First-principles data

When an O atom (bonded to 2 In and 2 Zn; to 2 In and 1 Zn without the defect; 3.57 Å from the defect) at an O vacancy (charge +2; the missing O was bonded to 1 In, 1 Ga and 1 Zn; nearest metals Ga at 2.1 Å, In at 2.4 Å, Zn at 2.4 Å, Zn at 2.8 Å and In at 3.2 Å) in InGaZnO4 (amorphous, low density, 5.24 g/cm³) is calculated with LAK on r2SCAN geometries (remark: such values missed their lab check; a learned potential made the glass), the ¹⁷O C_Q is 3.04 MHz.